Computed values

When the (0 1 0) facet of PbAl₂S₄ [No. 66] is calculated with r²SCAN+rVV10, the surface energy is 0.33 J/m².
When the (11-20) facet of LiNbO3-type NiTiO₃ is calculated with r²SCAN+U, the surface energy is 1.56 J/m².
When the (110) surface of CrFeAs2 [Pnnm] is calculated with r²SCAN, the surface energy is 1.03 J/m².
We ran r²SCAN on the (100) surface of LaZn3As3 [Pnma] and found that its surface energy is 0.48 J/m².